Calculated properties

Q: What does PBEsol give for Mg2TaCu (I4/mmm)?
A: The incompressibility is 92 GPa.